Calculations on CdLi5Y4La2 (I4/mmm) with SevenNet-l3i5 (machine-learned potential) (remark: without LO-TO splitting) yield a top zone-centre optical mode of 261 1/cm.
With GAM, we obtain for Hf2ZrSiSe8 (P-42m) an electron band mass of 0.21 m_0.
With EAM (force field), we obtain for AlPtCoTi (F-43m) (uniaxial strain ε = +1.2% along [001]) a strain energy Es of -0.508 meV/atom and a uniaxial stress σ (positive in tension) of -0.928 GPa.
With HISS, we obtain for W5Al4 (I4/mmm) a volume of 15.3 A^3/atom.
Calculations on CsRbMgI4 (Cmmm) with r²SCAN yield an E_f of -1.65 eV atom⁻¹.
With N12, we obtain for KBiF6 (potassium hexafluorobismuthate) (R-3) a calculated Eg (direct) of 3.134 eV.
Calculations on PtCo3Ge4 (C2/m) (at the lattice parameters of Co3NiGe4) with PBEsol yield a DOS within ~0.2 eV of EF of 0.458 states/eV per atom, a Hill-averaged shear modulus GH of 91.62 GPa, a VRH Young's modulus of 241.5 GPa, a polycrystalline Poisson's ratio ν (Hill average) of 0.318, a longitudinal sound velocity vl (polycrystalline) of 5.672 km s⁻¹ and a shear sound speed (polycrystalline) of 2.930 km s⁻¹.
With rev-vdW-DF2, we obtain for ZnSn3Mg2O6 (Pm) a volume of 16.1 A^3/atom.